Compound, Symmetry, System, Theory, Remark, Surface energy [J m-2]
K4ZnSe3, P21/m, (001) surface, r²SCAN+rVV10, -, 0.2
TiGe2O6, P42/mnm, (110) surface, DFT (r2SCAN), -, 0.9
RuB, #187, (30-31) surface plane, DFT (r2SCAN), -, 3.1
Pt3IrSi2, #122, (114) surface plane, DFT (r2SCAN), -, 2.2
Mg2Ti3Fe2, I4/mmm, (001) surface, DFT (r2SCAN), -, 0.8
TaKTeO6, #74, (013) surface plane, DFT (r2SCAN), may be polar, 1.2
Th4Ge3, #220, (310) surface plane, DFT (r2SCAN), -, 1.3
Pr5Si4, #191, (10-10) surface plane, DFT (r2SCAN), -, 1.0
GdSrO2F, #62, (121) surface plane, DFT (r2SCAN), -, 0.8
ZnGaSnSb3, Imm2, (015) surface, r²SCAN+rVV10, -, 0.6
Zn2BPN4, Pc, (010) surface, DFT (r2SCAN), -, 0.9
Ga9Cu2Ir4, #146, (11-23) surface plane, DFT (r2SCAN), -, 1.2
Fe3Ta2Ge2, #160, "(11-20) surface plane, non-spin-polarized", DFT (r2SCAN), -, 2.6
LaPdIn, P-62m, (11-21) surface, DFT (r2SCAN), -, 1.0
Ta2Zn3O8, #15, (110) surface plane, DFT (r2SCAN), -, 0.7
Ta2Cu4La2Ba4O17, #123, (001) surface plane, DFT (r2SCAN), -, 1.2
Ga3Ba8, #2, (1-10) surface plane, DFT (PBEsol), perhaps lowered by a distortion, 0.4
Sc3HfN, P63/mmc, (0001) surface, DFT (r2SCAN), -, 1.2
Pd2Cu10AgAu11, P4/mmm, (001) surface, DFT (r2SCAN), -, 0.9
Mg3Ru(SO4)4, C2/m, (11-2) surface, DFT (r2SCAN), -, 0.9
RbSiF5, #19, (010) surface plane, r²SCAN+rVV10, perhaps lowered by a distortion, 0.3
Sr16PdSn7O32, #6, (001) surface plane, DFT (r2SCAN), may be polar, 0.8
K4Li3Tl2Ga3F18, P-3m1, (10-11) surface, DFT (r2SCAN), -, 0.4
GeSiS3, P21/c, (100) surface, r²SCAN+rVV10, -, 0.1